First-principles data

Si (Fd-3m), ordered substitutional alloy with Se occupying 1/16 of the Si sites, F-43m Si<sub>15</sub>Se cell, zero net charge, (111)[11-2] shear deformation with all other strains free to relax by r2SCAN => energy increase ΔE relative to the unsheared crystal at 37.6% shear strain 218.4 meV per atom, energy increase ΔE relative to the unsheared crystal at 38.5% shear strain 226.0 meV per atom, energy increase ΔE relative to the unsheared crystal at 39.4% shear strain 233.5 meV per atom